Q: What does r2SCAN meta-GGA give for the (100) surface of orthorhombic MgGeN2 (Pna21) (ending in N over MgGeN, from the bulk band edges)?
A: The electron affinity is 2.5 eV.

Q: What does r2SCAN meta-GGA give for BaLaMn2O6 (P4/mmm)?
A: The nearest neighbours (Mn–O) is 1.94 Å, the nearest neighbours (La–O) is 2.66 Å and the nearest neighbours (Ba–O) is 2.76 Å.

Task: estimate the r2SCAN with HSE06 band edges result for an oxygen interstitial (Oᵢ) in TiCa₂O₄ (Pnma) (defect formation energy minimized over growth conditions).
Answer: formation energy with Fermi level at valence band top (charge +1) 1.40 eV, formation energy with Fermi level at valence band top (charge 0) 2.26 eV, formation energy with Fermi level at valence band top (charge -1) 4.67 eV and formation energy with Fermi level at valence band top (charge -2) 7.61 eV

Task: estimate the r2SCAN meta-GGA result for the (001) surface of Gd2W4O15 (P21/c) (ending in O over Gd and O).
Answer: moment within spheres of topmost atoms (Gd) 6.76 μB